Calculated properties

When the Si-N bond-breaking step in wet etching of SiBN (modeled by the Si(NH$_2$)$_3$-NHBH$_2$ cluster) by liquid water (3 further explicit waters, in pure water, associative path) is calculated with DLPNO-CCSD(T)/CBS//B3LYP-D4 plus ωB97M-V/SMD solvation (remark: this method missed its lab check), the Gibbs energy of the product complex relative to the separated reactants (25 °C) is -61.6 kJ/mol.
When the aqueous GeH(OH)$_2$-SiH$_3$ + OH⁻ reaction (Ge–Si cleavage, SiGe cluster model) (3 further explicit waters, etchant at 1 mol/L, associative path) is calculated with r2SCAN-D4/SMD//B3LYP-D4 (remark: this method missed its lab check), the Gibbs energy of the product complex relative to the separated reactants (25 °C) is -25.2 kJ/mol.
When hydrolytic cleavage of the silicon–oxygen bond of the SiO$_2$ model compound Si(OSiH$_3$)F$_2$-OSiH$_3$ facilitated by aqueous H$_2$SO$_4$ (3 further explicit waters, etchant at 1 mol/L, its parts already together, associative path) is calculated with LC-ωPBE-D3(BJ)/SMD//B3LYP-D4 (remark: this method missed its lab check), the Gibbs energy of the product complex relative to the separated reactants (25 °C) is 47.7 kJ/mol.
We ran ωB97M-V/SMD//B3LYP-D4 on the reaction Si(SiH$_3$)(OH)F-SiH$_3$ + HF$_2$⁻ (Si-Si cleavage, aqueous, Si cluster model) (3 further explicit waters, etchant at 1 mol/L, associative path) (remark: this method missed its lab check) and found that its Gibbs energy of the product complex relative to the separated reactants (25 °C) is -134.0 kJ/mol.
We ran LC-ωPBE-D3(BJ)/SMD//B3LYP-D4 on hydrolytic cleavage of the silicon–oxygen bond of the SiO$_2$ model compound Si(OH)F$_2$-OSiH$_3$ facilitated by aqueous H$_2$SO$_4$ (3 further explicit waters, etchant at 1 mol/L, its parts already together, associative path) (remark: this method missed its lab check) and found that its Gibbs energy of the product complex relative to the separated reactants (25 °C) is 34.9 kJ/mol.
When the aqueous cleavage of the In-O bond of [In(OH)3-OSi(OH)3]⁻ (a cluster model of a silicate of In) by F⁻ (3 further explicit waters, etchant at 1 mol/L, a path on which the metal first binds the new group) is calculated with ωB97M-V/SMD//B3LYP-D4 (remark: this method missed its lab check; continuum solvation is poor at so high a charge; includes the metal's uptake of water; the metal may hold too few waters; forms with a further bridge, which can be much lower, were left out), the Gibbs energy of the product complex relative to the separated reactants (25 °C) is 21.4 kJ/mol.
We ran ωB97M-V/C-PCM//B3LYP-D4 on Si-N bond scission by aqueous HF in Si(NH$_2$)$_3$-NHSiH$_3$ (a model cluster for Si3N4) (3 further explicit waters, etchant at 1 mol/L, associative path) (remark: this method missed its lab check) and found that its Gibbs energy of the product complex relative to the separated reactants (25 °C) is -73.0 kJ/mol.
We ran LC-ωPBE-D3(BJ)/SMD//B3LYP-D4 on the aqueous cleavage of the Si-Cl bond of SiCl2(OH)-Cl by water (helped by HF) (3 further explicit waters, etchant at 1 mol/L, associative path) (remark: this method missed its lab check) and found that its Gibbs energy of the product complex relative to the separated reactants (25 °C) is -13.2 kJ/mol.
When the reaction Si(SiH$_3$)F$_2$-SiH$_3$ + OH⁻ (Si-Si cleavage, aqueous, Si cluster model) (3 further explicit waters, etchant at 1 mol/L, associative path) is calculated with r2SCAN-D4/SMD//B3LYP-D4 (remark: this method missed its lab check), the Gibbs energy of the product complex relative to the separated reactants (25 °C) is -162.3 kJ/mol.
We ran ωB97M-V/SMD//B3LYP-D4 on the breaking of the Ti-O bond by HF(aq) in titanium silicate modeled as the cluster Ti(OH)$_3$-OSi(OH)$_3$ (3 further explicit waters, etchant at 1 mol/L, a path on which the metal first binds the new group) (remark: this method missed its lab check; includes the metal's uptake of water; the metal may hold too few waters; forms with a further bridge, which can be much lower, were left out) and found that its Gibbs energy of the product complex relative to the separated reactants (25 °C) is -2.8 kJ/mol.
When the aqueous cleavage of the Hf-O bond of Hf(OH)3-OY(OH)2(H2O) (a cluster model of doped or mixed HfO2) by acid hydrolysis with H3O⁺ (3 further explicit waters, etchant at 1 mol/L, hydrolysis) is calculated with PBE0-D3(BJ)/SMD//B3LYP-D4 (remark: this method missed its lab check; a structure keeps a stray imaginary mode; includes the metal's uptake of water; the metal may hold too few waters; forms with a further bridge, which can be much lower, were left out), the Gibbs energy of the product complex relative to the separated reactants (25 °C) is -107.6 kJ/mol.
When the aqueous cleavage of the Ge-Ge bond of Ge(GeH3)(OH)2-GeH3 (a cluster model of germanium) by HF with acetic acid (3 further explicit waters, etchant at 1 mol/L, its parts already together, associative path) is calculated with PBE0-D3(BJ)/SMD//B3LYP-D4 (remark: this method missed its lab check), the Gibbs energy of the product complex relative to the separated reactants (25 °C) is 1.4 kJ/mol.
We ran DLPNO-CCSD(T)/CBS//B3LYP-D4 plus ωB97M-V/SMD solvation on HF$_2$⁻-induced rupture of the Si–C bond of SiF$_3$-CH$_2$SiH$_3$ (a molecular model of SiC or SiCO) in aqueous media (3 further explicit waters, etchant at 1 mol/L, associative path) (remark: this method missed its lab check) and found that its Gibbs energy of the product complex relative to the separated reactants (25 °C) is -90.8 kJ/mol.
We ran PBE0-D3(BJ)/SMD//B3LYP-D4 on Ge-Si bond breaking by F⁻(aq) in SiGe modeled as a GeH(OH)$_2$-SiH$_3$ cluster (3 further explicit waters, etchant at 1 mol/L, associative path) (remark: this method missed its lab check) and found that its Gibbs energy of the product complex relative to the separated reactants (25 °C) is 16.9 kJ/mol.
When the aqueous cleavage of the B-O bond of B(OH)2-OSi(OH)3 (a cluster model of borosilicate glass) by HF with H3PO4 (3 further explicit waters, etchant at 1 mol/L, its parts already together, associative path) is calculated with ωB97M-V/SMD//B3LYP-D4 (remark: this method missed its lab check), the Gibbs energy of the product complex relative to the separated reactants (25 °C) is 21.2 kJ/mol.
We ran LC-ωPBE-D3(BJ)/SMD//B3LYP-D4 on the aqueous cleavage of the Si-O bond of Si(OH)2F-OSi(OH)3 (a cluster model of SiO2) by HF with H3O⁺ (3 further explicit waters, etchant at 1 mol/L, its parts already together, associative path) (remark: this method missed its lab check) and found that its Gibbs energy of the product complex relative to the separated reactants (25 °C) is 24.7 kJ/mol.
When the Si-Si dimer bond cleavage step of silicon etching by aqueous HF$_2$⁻ (modeled at Si(OH)-Si in a cage of nine Si atoms cut from Si(100) and capped with H) (3 further explicit waters, etchant at 1 mol/L, associative path) is calculated with r2SCAN-D4/SMD//B3LYP-D4 (remark: this method missed its lab check), the Gibbs energy of the product complex relative to the separated reactants (25 °C) is -74.3 kJ/mol.
When attack by H$_2$O$_2$, with retention of its O–O bond, that ruptures the Si–O bond of a Si(OH)$_3$-OSi(OH)$_3$ cluster representing SiO$_2$ in aqueous medium (3 further explicit waters, etchant at 1 mol/L, associative path) is calculated with ωB97M-V/C-PCM//B3LYP-D4 (remark: this method missed its lab check), the Gibbs energy of the product complex relative to the separated reactants (25 °C) is 44.5 kJ/mol.
We ran PBE0-D3(BJ)/SMD//B3LYP-D4 on HF-induced splitting of GeH$_2$(OH)-SnH$_3$ (GeSn model cluster) at its Ge–Sn bond under aqueous conditions (3 further explicit waters, etchant at 1 mol/L, associative path) (remark: this method missed its lab check) and found that its Gibbs energy of the product complex relative to the separated reactants (25 °C) is 25.1 kJ/mol.
When the aqueous cleavage of the Sn-O bond of Sn(OH)3-OSi(OH)3 (a cluster model of a silicate of Sn) by H2O2 (keeping its O-O bond) (3 further explicit waters, etchant at 1 mol/L, a path on which the metal first binds the new group) is calculated with PBE0-D3(BJ)/SMD//B3LYP-D4 (remark: this method missed its lab check; includes the metal's uptake of water; the metal may hold too few waters; forms with a further bridge, which can be much lower, were left out), the Gibbs energy of the product complex relative to the separated reactants (25 °C) is -5.8 kJ/mol.
We ran ωB97M-V/SMD//B3LYP-D4 on acid attack by aqueous H$_3$O⁺ on the silicon nitride model cluster Si(NHSiH$_3$)$_2$(NH$_2$)-NHSiH$_3$ with hydrolysis of its Si–N bond (3 further explicit waters, etchant at 1 mol/L, associative path) (remark: this method missed its lab check) and found that its Gibbs energy of the product complex relative to the separated reactants (25 °C) is -57.5 kJ/mol.
When aqueous-phase acid hydrolysis by H$_3$O⁺ of the Si–O linkage in tin silicate modeled as the cluster Si(OH)$_3$-OSn(OH)$_3$ (3 further explicit waters, etchant at 1 mol/L, associative path) is calculated with ωB97M-V/C-PCM//B3LYP-D4 (remark: this method missed its lab check; includes the metal's uptake of water; the metal may hold too few waters; forms with a further bridge, which can be much lower, were left out), the Gibbs energy of the product complex relative to the separated reactants (25 °C) is -26.3 kJ/mol.
We ran r2SCAN-D4/SMD//B3LYP-D4 on the aqueous cleavage of the Si-O bond of Si(OPO(OH)2)(OSiH3)2-OSiH3 (a cluster model of SiO2) by water (helped by H3PO4) (3 further explicit waters, etchant at 1 mol/L, associative path) (remark: this method missed its lab check) and found that its Gibbs energy of the product complex relative to the separated reactants (25 °C) is 1.1 kJ/mol.
When the aqueous Ga–As oxidation reaction between H$_2$O$_2$ and the Ga(OH)$_2$(H$_2$O)–AsH$_2$ molecular cluster model of GaAs (4 further explicit waters, etchant at 1 mol/L, multistep oxidation) is calculated with r2SCAN-D4/SMD//B3LYP-D4 (remark: this method missed its lab check; includes the metal's uptake of water; the metal may hold too few waters), the Gibbs energy of the product complex relative to the separated reactants (25 °C) is -323.2 kJ/mol.